gas-phase electron-impact reaction e + As(CF3)2 → As(CF3)⁺ + CF3 + 2e with rearrangement of the cation | PBE0-D3(BJ)//ωB97X-D3(BJ) (remark: not checked against measurements) | thermochemical threshold energy at 0 K: 11.00 eV
dissociative ionization of gas-phase ZrClBr3 by electron impact to give ZrBr3⁺ + Cl + 2e⁻ | PBE0-D3(BJ)//ωB97X-D3(BJ) (remark: not checked against measurements) | thermochemical threshold energy at 0 K: 12.47 eV
dissociative attachment process e + HNSi → Si⁻ + NH in the gas phase, parent molecule: iminosilylene | PBE0-D3(BJ)//ωB97X-D3(BJ) (remark: not checked against measurements) | thermochemical threshold energy at 0 K: 4.81 eV
the gas-phase dissociative ionization e⁻ + TaHF2 → TaHF⁺ + F + 2 e⁻ | B2GP-PLYP-D3(BJ)//ωB97X-D3(BJ) (remark: not checked against measurements; a ground state's spin is unsure) | thermochemical threshold energy at 0 K: 14.47 eV
gas-phase DEA channel BCl2(PH3) + e⁻ → BCl(PH3)⁻ (rearranged) + Cl | CCSD(T)//ωB97X-D3(BJ) (remark: not checked against measurements) | thermochemical threshold energy at 0 K: 1.12 eV
gas-phase dissociative ionization e⁻ + EtOH → C2H5⁺ + OH + 2 e⁻, parent molecule: ethanol | B2GP-PLYP-D3(BJ)//ωB97X-D3(BJ) (remark: this method's mean absolute error is over its lab check's limit) | thermochemical threshold energy at 0 K: 11.96 eV
dissociative ionization of gas-phase InBrI by electron impact to give InBr⁺ + I + 2e⁻ | CCSD(T)//ωB97X-D3(BJ) (remark: not checked against measurements) | thermochemical threshold energy at 0 K: 10.05 eV
gas-phase dissociative ionization e⁻ + BCl(OiPr) → B(OiPr) + Cl⁺ + 2 e⁻ | r2SCAN-D4//ωB97X-D3(BJ) (remark: not checked against measurements) | thermochemical threshold energy at 0 K: 16.57 eV